Calculated properties

According to r2SCAN+SOC + Boltzmann transport with a constant mean free path, hexagonal LaPd₂Al₃ (P6/mmm) (r2SCAN-relaxed structure) (remark: the same calculation in r2SCAN missed its lab check) has an apparent carrier density from the size of the mean Hall coefficient at 295 K of 9.63 ×10²² cm⁻³ and a Hall mobility at 295 K per nm of mean free path of 0.539 cm²/(V s).
At the r2SCAN+SOC + Boltzmann transport with a constant mean free path level, CrSi2-type tantalum digermanide (r2SCAN-relaxed structure) (remark: the same calculation in r2SCAN missed its lab check) shows an apparent carrier density from the size of the mean Hall coefficient at 295 K of 1.50 ×10²² cm⁻³ and a Hall mobility at 295 K per nm of mean free path of 2.31 cm²/(V s).
At the LAK + Boltzmann transport with a constant mean free path level, NaSnS2 (R-3m) (r2SCAN structure) (remark: the same calculation in r2SCAN missed its lab check; the lattice has imaginary phonons at 295 K in one or more functionals; so anisotropic that a polycrystal's value can lie far from the mean) shows an apparent carrier density from the size of the mean Hall coefficient at 295 K of 7.86 ×10²² cm⁻³ and a Hall mobility at 295 K per nm of mean free path of 0.376 cm²/(V s).
According to PBEsol + Boltzmann transport with a constant mean free path, hexagonal LaMg₄Cu (P-62m) (r2SCAN-relaxed structure) (remark: the same calculation in r2SCAN missed its lab check; so anisotropic that a polycrystal's value can lie far from the mean) has an apparent carrier density from the size of the mean Hall coefficient at 295 K of 1.69 ×10²² cm⁻³ and a Hall mobility at 295 K per nm of mean free path of 1.95 cm²/(V s).
At the r2SCAN + Boltzmann transport with a constant mean free path level, β-calcium (r2SCAN-relaxed structure) (remark: this method missed its lab check; the lattice has imaginary phonons at 295 K in one or more functionals; the bands' parts of the mean Hall coefficient nearly cancel, so unequal scattering could change even its sign) shows an apparent carrier density from the size of the mean Hall coefficient at 295 K of 4.80 ×10²² cm⁻³ and a Hall mobility at 295 K per nm of mean free path of 1.19 cm²/(V s).
At the LAK + Boltzmann transport with a constant mean free path level, rock-salt LaSb (Fm-3m) (r2SCAN structure) (remark: the same calculation in r2SCAN missed its lab check; without dispersion, so weakly bound layers or chains may lie too far apart; its Fermi surface is small, so slight doping could change this greatly) shows an apparent carrier density from the size of the mean Hall coefficient at 295 K of 0.0706 ×10²² cm⁻³ and a Hall mobility at 295 K per nm of mean free path of 2.93 cm²/(V s).
According to HSE06 + Boltzmann transport with a constant mean free path, hexagonal HfBe₅ (P6/mmm) (r2SCAN-relaxed structure) (remark: the same calculation in r2SCAN missed its lab check) has an apparent carrier density from the size of the mean Hall coefficient at 295 K of 1.22 ×10²² cm⁻³ and a Hall mobility at 295 K per nm of mean free path of 2.80 cm²/(V s).
At the PBEsol + Boltzmann transport with a constant mean free path level, tetragonal Pt₅TlSi (P4/mmm) (r2SCAN-relaxed structure) (remark: the same calculation in r2SCAN missed its lab check) shows an apparent carrier density from the size of the mean Hall coefficient at 295 K of 1.20 ×10²² cm⁻³ and a Hall mobility at 295 K per nm of mean free path of 3.73 cm²/(V s).
According to r2SCAN + Boltzmann transport with a constant mean free path, tetragonal La₂Ni₅C₃ (P4/mbm) (r2SCAN-relaxed structure) (remark: this method missed its lab check) has an apparent carrier density from the size of the mean Hall coefficient at 295 K of 0.178 ×10²² cm⁻³ and a Hall mobility at 295 K per nm of mean free path of 4.52 cm²/(V s).
At the HSE06 + Boltzmann transport with a constant mean free path level, tetragonal W₂B (ditungsten boride) (I4/mcm) (r2SCAN-relaxed structure) (remark: the same calculation in r2SCAN missed its lab check; the lattice has imaginary phonons at 295 K in one or more functionals) shows an apparent carrier density from the size of the mean Hall coefficient at 295 K of 3.06 ×10²² cm⁻³ and a Hall mobility at 295 K per nm of mean free path of 2.27 cm²/(V s).
At the HSE06 + Boltzmann transport with a constant mean free path level, cubic CrGa₄ (Im-3m) (r2SCAN-relaxed structure) (remark: the same calculation in r2SCAN missed its lab check; its Fermi surface is small, so slight doping could change this greatly; the mean Hall coefficient's sign depends on the scattering that is assumed; may not be converged) shows an apparent carrier density from the size of the mean Hall coefficient at 295 K of 0.0602 ×10²² cm⁻³ and a Hall mobility at 295 K per nm of mean free path of 6.31 cm²/(V s).
At the PBEsol + Boltzmann transport with a constant mean free path level, CsCl-type HfRh (r2SCAN-relaxed structure) (remark: the same calculation in r2SCAN missed its lab check; the lattice has imaginary phonons at 295 K in one or more functionals) shows an apparent carrier density from the size of the mean Hall coefficient at 295 K of 6.91 ×10²² cm⁻³ and a Hall mobility at 295 K per nm of mean free path of 1.46 cm²/(V s).
According to LAK + Boltzmann transport with a constant mean free path, cubic Pd₃TlH (Pm-3m) (r2SCAN-relaxed structure) (remark: the same calculation in r2SCAN missed its lab check; the mean Hall coefficient's sign depends on the scattering that is assumed) has an apparent carrier density from the size of the mean Hall coefficient at 295 K of 5.21 ×10²² cm⁻³ and a Hall mobility at 295 K per nm of mean free path of 0.240 cm²/(V s).
According to HSE06 + Boltzmann transport with a constant mean free path, monoclinic MoTe₂ (molybdenum ditelluride) (P2₁/m) (geometry optimized at the r²SCAN level, axis convention b < a < c) (remark: the same calculation in r2SCAN missed its lab check; without dispersion, so weakly bound layers or chains may lie too far apart; its Fermi surface is small, so slight doping could change this greatly; so anisotropic that a polycrystal's value can lie far from the mean) has an apparent carrier density from the size of the mean Hall coefficient at 295 K of 0.0758 ×10²² cm⁻³ and a Hall mobility at 295 K per nm of mean free path of 4.04 cm²/(V s).
According to r2SCAN+SOC + Boltzmann transport with a constant mean free path, tetragonal BaPd₂As₂ (P4/mmm) (r2SCAN-relaxed structure) (remark: the same calculation in r2SCAN missed its lab check) has an apparent carrier density from the size of the mean Hall coefficient at 295 K of 3.77 ×10²² cm⁻³ and a Hall mobility at 295 K per nm of mean free path of 0.738 cm²/(V s).
At the HSE06 + Boltzmann transport with a constant mean free path level, GaNb4S8 (F-43m) (r2SCAN structure) (remark: the same calculation in r2SCAN missed its lab check) shows an apparent carrier density from the size of the mean Hall coefficient at 295 K of 0.663 ×10²² cm⁻³ and a Hall mobility at 295 K per nm of mean free path of 2.18 cm²/(V s).